compound & case & method & remark & IR intensity per cell with the field normal to the surface [km/mol] \\
\hline
amorphous InGaZnO$_4$ slab bearing 6.9 OH per square nanometer of surface & band of the In-O stretch of OH bonded to Ga and In (mixed with the Ga-O stretch of OH bonded to Ga and In; one mode per cell) at the reacting site after the step O-H* + AlMe3 → O-AlMe2* + CH4, in-plane cell area of 1.2 nm² & r2SCAN+rVV10 & not checked against measurements; one small patch, and a learned potential made the glass; the product may have lower forms; less sure, as it couples to atoms that were held & 1.6 \\